Computed values

OH-terminated α-Al₂O₃(0001) with 15.3 bridging OH nm⁻², band of the symmetric C-H stretch of CH3 bonded to C (2 modes per cell) at the reacting site after the step O-H* + Hf(MeCp)2Me(OMe) → O-Hf(MeCp)2(OMe)* + CH4, computational cell 1.4 nm² in area
functional: r²SCAN+rVV10
remark: such values missed their lab check in r2SCAN+rVV10; the product may have lower forms
lower end of the band's harmonic frequency range: 2992 1/cm
harmonic wavenumber of the highest mode in the band: 3005 1/cm